Crystal & Space group & System & Theory & Remark & Result & measured \\
\hline
Ti$_2$NbCo$_8$Al & Pmm2 & - & r²SCAN & doubtful & density of states N(E) averaged over approximately E$_F$ ± 0.4 eV 0.980 states/eV per atom; DOS spin polarization near E$_F$ -27.02 %; maximum spin magnetic moment on a single atom 1.417 μB & - \\
Pt & - & neutral nitrogen interstitial (N$_{i}$), 27-atom supercell, elemental reference states & GGA-PBEsol & - & formation energy E$_f$ 2.38 eV & - \\
MgCdTe2 & R3m & (11-20) surface, 11.4 Å film & r²SCAN & - & average nearest-neighbor distance ⟨d$_{NN}$⟩ 2.771 Å; film thickness measured between the outermost atomic centers 9.689 Å; shortest interatomic distance 2.728 Å & - \\
NiAs-type MnTe & - & neutral tellurium vacancy defect (VTe), 36-atom simulation cell & GGA-PBE & - & average outward displacement of the defect's nearest neighbors 0.317 Å; largest host-atom relaxation distance 0.365 Å & - \\
CaMg$_5$W$_2$O$_{12}$ & P$\bar{1}$ & - & r²SCAN & - & volumetric mass density 5.499 g/cm^3; average nearest-neighbor distance ⟨d$_{NN}$⟩ 1.953 Å; lattice parameter a 5.227 Å; unit cell dimension b 5.366 Å; lattice parameter c 7.778 Å; mean nearest-neighbour (NN) distance of calcium for a coordination number of 6 2.305 Å & - \\
beta-ZrSi & Cmcm & neutral Si vacancy, 24-atom cell, Si-rich & revPBE & doubtful: it includes the strain energy of another functional's geometry & formation energy E$_f$ 2.64 eV & - \\
MoW$_2$S$_6$ & - & neutral sulfur-on-molybdenum antisite defect (SMo) in a sheet, 36-atom simulation cell & rSCAN & - & conduction band minimum below the vacuum level 4.95 eV & - \\
GeSi$_2$C$_2$Sn & Cm & neutral tin-on-germanium antisite defect (SnGe), 36-atom supercell, elemental reference states & LAK & doubtful: it includes the strain energy of another functional's geometry & formation energy E$_f$ 1.98 eV & - \\
Ge$_2$Si$_4$C & Cm & substitutional magnesium on the silicon site (MgSi) (site 1 of 8), 1/16 substitution & GGA-PBE & doubtful: it includes the strain energy of another functional's geometry & energy of substitution 1.78 eV & - \\
In$_2$GaAsSb$_2$ & P3m1 & (11$\bar{2}$0) face, t$_{film}$ = 6.6 Å & GGA-PBE & doubtful: it includes the strain energy of another functional's geometry & γ$_{surf}$ 0.39 J m⁻² & - \\
pyrite-type PdSe$_2$ & - & (0 0 1) face, t$_{film}$ = 9.4 Å & PET-OMat-S (machine-learned potential) & - & γ$_{surf}$ 0.21 J m⁻² & - \\
MgGeAs$_2$ & Pna2$_1$ & (0 1 0) face, t$_{film}$ = 8.4 Å & HSE06@PBE & - & VBM depth below vacuum 5.61 eV & - \\
Cd3ZnSe3S & Pm & - & PET-OMat-S+D3(BJ) (machine-learned potential) & - & bulk elastic modulus 54 GPa & - \\
KTaO3 & R-3 & - & BLYP & - & directional harmonic mean hole mass ⟨1/m$_h$*⟩⁻¹ 2.977 m0 & - \\
Sn$_3$SeS$_5$ & R3 & 2D slab, 2-layer stack & PBE+D3(BJ) & doubtful & VBM depth below vacuum 6.65 eV & - \\
In$_2$Ga$_6$P$_6$SbAs & P1 & - & GFN1-xTB (tight binding) & - & polycrystalline shear modulus in the Voigt-Reuss-Hill approximation 31.76 GPa; Hill-averaged Young's modulus 82.67 GPa; highest Γ-point phonon frequency of the simulation cell 347.4 cm⁻¹; formation energy referenced to the P1 phases of InGa$_3$P$_3$As and InGa$_3$P$_3$Sb -1.529 meV/atom; VRH Poisson's ratio 0.302; empirical-model Hv 4.795 GPa & - \\
SiO$_2$ & C2 & neutral oxygen vacancy defect (VO) (site 3 of 5), in the oxygen-rich limit, using a cell of 24 atoms & DFT-LDA & doubtful: it includes the strain energy of another functional's geometry & formation energy E$_f$ 6.34 eV & - \\
NiO & Fm$\bar{3}$m & - & GGA-PBE & not the ground state; doubtful & DOS spin polarization near E$_F$ -24.83 %; maximum spin magnetic moment on a single atom 1.506 μB & ordered moment 2 μB (for Ni, bulk) \\
zinc-blende GaN & F-43m & (110) surface, 11.1 Å film & PBEsol+D3(BJ) & - & VBM depth below vacuum 5.84 eV & GaN (P63mc): ionisation energy 7.5 eV (p-type; sum of electron affinity and band gap) \\
Mg2C2O3S3 & C2 & N substituting for O (3-fold site), 1 in 9 & DFT-LDA & - & computed largest gap near E$_F$ 2.157 eV; computed energy separation between the highest filled and lowest empty states 0.155 eV & - \\
rock-salt CdO & - & (0 0 1) face, t$_{film}$ = 4.7 Å & DFT-LDA & doubtful & density of states N(E) averaged over approximately E$_F$ ± 0.2 eV 0.075 states/eV per atom & - \\
PtAg$_3$ & Pm$\bar{3}$m & (1 1 1) face, t$_{film}$ = 4.6 Å & PW91 & doubtful & density of states N(E) averaged over approximately E$_F$ ± 0.2 eV 0.351 states/eV per atom & - \\
Nb$_2$GeSe & Imm2 & (1 0 0) face, t$_{film}$ = 3.4 Å & PBE+SOC & - & density of states N(E) averaged over approximately E$_F$ ± 0.2 eV 1.013 states/eV per atom & - \\
trigonal Te & P3121 & (0001) surface, 6.0 Å film & RPBE+D3 & - & conduction band minimum below the vacuum level 5.21 eV & Te (P3121): electron affinity 4.6 eV \\
zircon-type LuVO$_4$ & - & (1 1 0) face, t$_{film}$ = 9.9 Å & r²SCAN & - & VBM depth below vacuum 8.03 eV & - \\
SnSi$_4$C$_3$Ge$_2$ & Cm & neutral silicon vacancy defect (VSi) (site 3 of 4), 30-atom simulation cell & DFT-LDA & - & density of states N(E) averaged over approximately E$_F$ ± 0.4 eV 0.260 states/eV per atom & - \\
W$_3$Ge$_2$Si$_4$ & C2/m & substitutional aluminum on the silicon site (AlSi) (next to 2 Ge, 3 Si and 5 W), 1/12 substitution & r2SCAN+SOC & - & density of states N(E) averaged over approximately E$_F$ ± 0.4 eV 0.184 states/eV per atom & - \\
In5AsSb4 & R3m & - & MACE-MPA-0 (machine-learned potential) & - & enthalpy of formation -0.13 eV per atom & - \\
Y$_3$Ga$_2$InN$_6$ & Cm & - & GGA-PBE & - & directional harmonic mean hole mass ⟨1/m$_h$*⟩⁻¹ 0.656 m0 & - \\
NbMoN$_2$ & P$\bar{6}$m2 & neutral hydrogen interstitial (H$_{i}$), 36-atom simulation cell & GGA-PBEsol & - & largest host-atom relaxation distance 0.062 Å & - \\
Au & I4/mmm & (001) surface, 7.2 Å film & EAM (force field) & - & γ$_{surf}$ 1.60 J m⁻² & Au (Fm-3m): mean surface energy 1.35 J/m² (solid-vapor interface) \\
CsBiF$_6$ & R$\bar{3}$ & (11$\bar{2}$0) face, t$_{film}$ = 8.0 Å & HSE06@PBE & - & conduction band minimum below the vacuum level 5.98 eV & - \\